Calculations on rhombohedral CdSbAs (space group R3m) with r2SCAN+rVV10 yield a formation energy of 0.1 eV per atom.
With DFT-r2SCAN, we obtain for hexagonal GdTa7O19 (space group P-6c2) a free path beyond which half of the heat is carried at 300 K by the Boltzmann equation in r2SCAN of 11.5 nm and a share of the heat-carrying phonons' scattering that is by four-phonon collisions at 300 K by the Boltzmann equation in r2SCAN of 12.0 %.
With r2SCAN+rVV10, we obtain for BiGaO3 (space group Pcca) a largest acousto-optic figure of merit for longitudinal sound of 3.64 10⁻¹⁵ s³/kg, a largest Brillouin figure n⁷p²/ρv of 118.9 10⁻⁹ m² s/kg, a change of the mean refractive index with pressure of 4.35 10⁻³ per GPa and a largest stress-optic coefficient of 11.7 per TPa.
With DFT-r2SCAN, we obtain for orthorhombic ZnGa3ON3 (space group Pmn21) a formation energy of -0.9 eV per atom.